Calculated properties

An O atom (bonded to 2 In and 1 Zn; 2.97 Å from the defect) at an O vacancy (charge 0; the missing O was bonded to 2 Ga and 1 Zn; nearest metals Ga at 1.4 Å, Zn at 1.4 Å, Ga at 2.1 Å, Zn at 3.5 Å and Zn at 3.6 Å) in amorphous InGaZnO4 (cooled at 3 K/ps) was studied in DFT-r2SCAN (remark: not checked against measurements; a learned potential made the glass; with the core hole its sign may differ), where its initial-state oxygen 1s core-electron binding energy minus its mean value in the film without defects equals -0.63 eV and its O 1s binding energy shift without final-state effects, relative to the same atom in the absence of the defect equals -0.03 eV.